Simulation summary

Within PBEsol on HSE06 geometries, the Co_i–B_Si complex in diamond cubic Si (Fd-3m, no. 227) (charge 0, spin 1, about C3v symmetry, nucleus: Si with 4 Si at 2.35 to 2.36 Å, 4.54 Å from the atom with the most spin, mean of 3 alike) (remark: the isotropic part lacks core polarization) is found to have an isotropic ²⁹Si hyperfine parameter A_iso of -3.28 MHz and an anisotropic part b of the silicon-29 hyperfine interaction (where A∥ = a + 2b) of -0.71 MHz.